- amorphous InGaZnO4, In atom (neighbours O at 2.04, 2.04, 2.12 and 2.15 Å; nearest metal Ga at 2.94 Å; 2.48 Å from the defect) at an O vacancy (charge +2; the missing O was bonded to 2 In and 2 Zn; nearest metals Zn at 2.0 Å, In at 2.2 Å, In at 2.5 Å, Zn at 2.6 Å and Ga at 3.1 Å): LAK ΔSCF on r2SCAN geometries (remark: not checked against measurements; a learned potential made the glass; includes a lasting rearrangement of the glass; without the cell's charged background, about 0.2 eV higher per unit of positive charge) ΔEB(In 3d) with respect to the pristine-film In average 0.89 eV